Simulation summary

Formula	Space group	System	Functional	Remark	Result
Ca$_2$CdO$_3$	Immm, #71	-	M08-SO	-	computed direct gap E$_g$,dir 6.559 eV
aluminium phosphate (AlPO$_4$)	P2$_1$, #4	-	DFT (r2SCAN)	-	computed direct gap E$_g$,dir 6.302 eV
C$_{31}$H$_{27}$NO	P1, #1	(100)-plane biaxial strain: -1.2%	DD-RSH-CAM	-	computed direct gap E$_g$,dir 4.335 eV
K$_3$In$_2$Br$_5$	I4/mmm, #139	-	evGW@r2SCAN	-	computed direct gap E$_g$,dir 3.600 eV
triclinic tetrathiafulvalene (C$_6$H$_4$S$_4$)	-	-	HSE06+D3(BJ)	doubtful: the cell isn't fully relaxed	computed direct gap E$_g$,dir 2.671 eV; orientationally averaged effective hole mass (harmonic average) 2.402 m₀
BaSc$_2$S$_4$O$_{12}$	P$\bar{1}$, #2	fixed BaSc$_2$Se$_4$O$_{12}$ cell	HSEsol	-	computed direct gap E$_g$,dir 5.082 eV
Ruddlesden–Popper Sr3Ti2O7	I4/mmm	-	DD-RSH-CAM	-	computed direct gap E$_g$,dir 4.969 eV
ordered In$_{0.2}$Al$_{0.8}$P$_{0.8}$Sb$_{0.2}$	R3m, #160	+3% equibiaxial strain in (0001), other strain components zero	hybrid DFT (HSE06)	-	computed direct gap E$_g$,dir 1.292 eV; orientationally averaged effective hole mass (harmonic average) 0.286 m₀; total energy per atom referenced to zero strain 22.67 meV/atom; mean in-plane normal stress in the tension-positive convention 4.933 GPa